| crystal | space group | system | functional | remark | result |
|---|---|---|---|---|---|
| hexagonal C2 N3 Ti2 W3 | P-6m2 | - | PBEsol | - | density of electronic states g(E) within roughly 0.2 eV on either side of the Fermi level 0.547 states/eV per atom; polycrystalline shear modulus in the Voigt-Reuss-Hill approximation 192.6 GPa; Young's modulus E in the Hill approximation 485.3 GPa; elastic stiffness constant C11 603.5 GPa; elastic stiffness constant C12 202.9 GPa; elastic stiffness constant C13 164.5 GPa |
| monoclinic O8 Pt1 S1 Se1 | Cm | biaxially strained by -0.8% in the (010) plane | LDA | - | computed energy gap 1.74 eV |
| monoclinic Cd1 Na2 Se2 Si1 Te2 | C2 | - | SevenNet-0+D3(BJ) (machine-learned potential) | - | formation energy -0.62 eV per atom |
| monoclinic Hf1 P6 Sc3 Ta2 | C2/m | - | r²SCAN+rVV10+SOC | - | atomic volume 17.3 Å^3/atom |
| cubic Fe1 O6 Sr2 Y1 | Fm-3m | - | WC | not the ground state | maximum local spin moment 2.338 μ_B |
| cubic Al1 O6 Sr2 Zr1 | Fm-3m | - | MACE-MPA-0 (machine-learned potential) | - | lowest zone-center optical phonon frequency (negative if imaginary) -46.20 1/cm |
| tetragonal Pd1 Si2 V1 | P4/mmm | - | SG4 | - | density of electronic states g(E) within roughly 0.2 eV on either side of the Fermi level 0.641 states/eV per atom; ⟨v_F⟩ 4.180 10⁵ m/s; directionally averaged bare plasma frequency 5.717 eV; bare in-plane plasma frequency ω_p,ab 6.197 eV; c-axis Drude plasma frequency 4.611 eV; directionally averaged resistivity–mean free path product 8.217 10⁻¹⁶ Ω m² |
| stannite Cu2CdSnS4 | I-42m | +1.2% uniaxial strain along [100] | PBEsol | - | strain energy 0.390 meV atom⁻¹; uniaxial stress (+ tensile, − compressive) 0.511 GPa |